DFT results

Q: What does HSE give for a substitutional P impurity at the C site (P_C) (next to 3 Ta and 3 Ti) in TaTi2C3 (No. 164) (1 out of 12)?
A: The density of states within about 0.4 eV of the Fermi level is 0.195 states/eV per atom.